Computed values

Formula  Space group  Theory  Magnetization M [μB/atom]
BiPbTi6  Pm-3, #200  DFT-r2SCAN  0.74
NiLu2Ge3  P6/mmm, #191  DFT-r2SCAN  0.00